Computed values

a calculation of effective masses (r2SCAN on HSE06's structure, without spin-orbit coupling) predicts that Mg2In3Sb4Cl [I-4m2] has an average effective mass of holes of 1.02 m0, an electron effective mass for density of states calculations of 0.04 m0, a minimum directional electron effective mass of 0.05 m0, an effective electron mass mn* in the direction of largest mass of 0.05 m0, an energy of the next band above the CBM at the same k-point, relative to the CBM of 1.34 eV and a DOS effective mass md* for holes of 2.49 m0. r2SCAN+rVV10, averaged at 300 K gives chalcopyrite manganese silicon phosphide an average effective mass of holes of 1.45 m0.